Formula; Space group; System; Theory; Result
TiTa₂NiAl₈; Fmmm; -; DFT-PBEsol; heat of formation -0.3 eV/atom
TiAgAl2; I-4m2; (100) surface, 7.8 Å film; DFT-PBEsol; work function φ 4.3 eV